Formula; System; Functional; Remark; E_bind (>0 if bound) with respect to 2 separate H_i at 5.4 Å inside a-HfO2, E_F at the a-In2O3 valence-band maximum [eV]; Dissociation energy into 2 separate interstitial H atoms 5.4 Å into amorphous HfO2 (positive if bound), Fermi level at midgap in amorphous In2O3 [eV]; Binding energy (positive if bound) relative to 2 separate atoms of interstitial H 5.4 Å into the amorphous HfO2, Fermi level at the CBM of amorphous In2O3 [eV]
V_O + 2 H near the a-HfO2/a-In2O3 interface; 1.0 Å from interface 1 on the amorphous HfO2 side; HSE06; "one site in one model; a lower structure may be missing; the passivant doesn't stay bonded at the defect; not checked against measurements"; 0.00; 0.00; 0.00